Pt₃Ag₃Ga (0001) surface [No. 187], sites: 1
functional: RPA, on RPBE's structures
oxygen adsorption energy in the random phase approximation: 1.44 eV
ΔE_ads of OH at the RPA level: 0.58 eV
RPA relative adsorption energy E_ad(O) − E_ad(OH): 0.86 eV

ScNiAl₂ (010) surface [No. 63], sites: 1
functional: RPA, on RPBE's structures
oxygen adsorption energy in the random phase approximation: -2.70 eV

L11 PtAg [R-3m], (0001) surface, sites: 1
functional: RPA, on RPBE's structures
oxygen adsorption energy in the random phase approximation: 1.06 eV
ΔE_ads of OH at the RPA level: 0.71 eV
RPA relative adsorption energy E_ad(O) − E_ad(OH): 0.36 eV

Pd₄Ag₃Hg (0001) surface [No. 166], sites: 1
functional: RPA, on RPBE's structures
oxygen adsorption energy in the random phase approximation: 1.35 eV
ΔE_ads of OH at the RPA level: 0.57 eV
RPA relative adsorption energy E_ad(O) − E_ad(OH): 0.78 eV

Pt₈Cu₃Ag₅ (0001) surface [No. 166], sites: 1
functional: RPA, on RPBE's structures
oxygen adsorption energy in the random phase approximation: 1.29 eV
ΔE_ads of OH at the RPA level: 0.78 eV
RPA relative adsorption energy E_ad(O) − E_ad(OH): 0.51 eV

KRh3O6 [Cmcm], (001) surface, sites: 1
functional: RPA, on RPBE's structures
remark: relaxed again to a volume 8% larger than its try's
oxygen adsorption energy in the random phase approximation: 3.03 eV
ΔE_ads of OOH at the RPA level: 3.60 eV
RPA relative adsorption energy E_ad(O) − E_ad(OOH): -0.57 eV

Pt₂GaSb (001) surface [No. 59], sites: 1
functional: RPA, on RPBE's structures
oxygen adsorption energy in the random phase approximation: 1.79 eV
ΔE_ads of OH at the RPA level: 0.27 eV
RPA relative adsorption energy E_ad(O) − E_ad(OH): 1.52 eV

PdAs2 [Pnnm], (101) surface, sites: 1
functional: RPA, on RPBE's structures
oxygen adsorption energy in the random phase approximation: 1.47 eV
ΔE_ads of OH at the RPA level: 0.28 eV
RPA relative adsorption energy E_ad(O) − E_ad(OH): 1.20 eV

Pd₂AgHg (111) surface [No. 123], sites: 1
functional: RPA, on RPBE's structures
oxygen adsorption energy in the random phase approximation: 1.88 eV
ΔE_ads of OH at the RPA level: 0.80 eV
RPA relative adsorption energy E_ad(O) − E_ad(OH): 1.08 eV

kotulskite (palladium monotelluride) [No. 194], (101̄0)-oriented surface, sites: 1
functional: RPA, on RPBE's structures
oxygen adsorption energy in the random phase approximation: 2.36 eV
ΔE_ads of OH at the RPA level: 1.11 eV
RPA relative adsorption energy E_ad(O) − E_ad(OH): 1.24 eV

Pd₂CuAg (102) surface [No. 123]
functional: RPA, on RPBE's structures
remark: relaxed again to a volume 8% larger than its try's
oxygen adsorption energy in the random phase approximation: 1.09 eV

PdTeS (0001) surface [No. 156], sites: 1
functional: RPA, on RPBE's structures
oxygen adsorption energy in the random phase approximation: 1.68 eV
ΔE_ads of OH at the RPA level: 0.94 eV
RPA relative adsorption energy E_ad(O) − E_ad(OH): 0.74 eV

V₂Ag₆C (0001) surface [No. 164], sites: 1
functional: RPA, on RPBE's structures
oxygen adsorption energy in the random phase approximation: 2.08 eV

Pt₄Ag₄Ga (001) surface [No. 12], sites: 1
functional: RPA, on RPBE's structures
remark: relaxed again to a volume 8% larger than its try's
oxygen adsorption energy in the random phase approximation: 1.43 eV
ΔE_ads of OH at the RPA level: 0.42 eV
RPA relative adsorption energy E_ad(O) − E_ad(OH): 1.01 eV

Rh₂CuBi₆ (001) surface [No. 8], sites: 1
functional: RPA, on RPBE's structures
oxygen adsorption energy in the random phase approximation: 1.25 eV
ΔE_ads of OH at the RPA level: 0.50 eV
RPA relative adsorption energy E_ad(O) − E_ad(OH): 0.75 eV